Calculated properties

[ωB97M-V/SMD//B3LYP-D4] intermediate in the aqueous cleavage of the Si-C bond of Si(OH)3-C6H5 (a cluster model of a low-k film, as made or after a plasma) by HF, 3 further explicit waters, etchant at 1 mol/L, direct path with no adduct; at this point: with the bond whole: Si-C Wiberg bond order (bond to the leaving group) = 0.27, intrinsic atomic orbital charge on the central Si = 1.91 e, intrinsic atomic orbital charge on the leaving C = -0.36 e
[ωB97M-V/SMD//B3LYP-D4] intermediate in the aqueous cleavage of the Si-C bond of SiF3-C2H5 (a cluster model of a low-k film, as made or after a plasma) by OH⁻, 3 further explicit waters, etchant at 1 mol/L, associative path; at this point: adduct: Si-C Wiberg bond order (bond to the leaving group) = 0.75, intrinsic atomic orbital charge on the central Si = 1.91 e, intrinsic atomic orbital charge on the leaving C = -0.74 e, Si-O Wiberg bond order (new bond) = 0.68
[ωB97M-V/SMD//B3LYP-D4] second transition state in the aqueous cleavage of the Si-C bond of SiF3-CH2Cl (a cluster model of a low-k film, as made or after a plasma) by HF2⁻, 3 further explicit waters, etchant at 1 mol/L, associative path; at this point: Si-F forms and H transfer: Si-C Wiberg bond order (bond to the leaving group) = 0.69, intrinsic atomic orbital charge on the central Si = 1.93 e, intrinsic atomic orbital charge on the leaving C = -0.70 e, Si-F Wiberg bond order (forming bond) = 0.17
[ωB97M-V/SMD//B3LYP-D4] intermediate in the aqueous cleavage of the Si-C bond of Si(OH)3-CH3 (a cluster model of a low-k organosilicate) by HF, no further explicit waters, etchant at 1 mol/L, associative path; at this point: adduct: Si-C Wiberg bond order (bond to the leaving group) = 0.78, intrinsic atomic orbital charge on the central Si = 1.85 e, intrinsic atomic orbital charge on the leaving C = -0.94 e, Si-F Wiberg bond order (new bond) = 0.48